First-principles data

With rev-vdW-DF2, we obtain for H on one Si site 5.4 Å below the Si-terminated C49-TiSi2(021) surface (axes a < c < b, H sits at the side of the vacancy, whose formation is included) (remark: the real surface would probably be partly covered by its own adatoms) a h_H above the clean-surface top atomic plane of -5.39 Å, a shift of H from its lattice site of 1.16 Å, a shortest H–Ti distance of 2.00 Å, a shortest H–Si distance of 2.34 Å, a q_Bader(H) of -0.46 e and a Δr_max (host atoms) of 0.31 Å.
With rev-vdW-DF2, we obtain for H(ads) on the (Ni,Si)-terminated (010) face of NiSi (axes b < a < c, the most weakly bound atom of an adsorbed layer of 10.4 H atoms/nm² (6 per cell), with the others left on the surface, most stable site) a h_H above the clean-surface top atomic plane of 0.84 Å, a shortest H–Ni distance of 1.62 Å, a distance from H to its nearest H neighbor in the adlayer of 2.62 Å and a q_Bader(H) of -0.18 e.
Calculations on H_Ru in Ru(10-10) (site depth 4.6 Å) (H off-centre in the vacancy, vacancy formation energy included) with rev-vdW-DF2 yield a h_H above the clean-surface top atomic plane of -4.59 Å, a shift of H from its lattice site of 1.14 Å, a shortest H–Ru distance of 1.85 Å, a q_Bader(H) of -0.14 e and a Δr_max (host atoms) of 0.06 Å.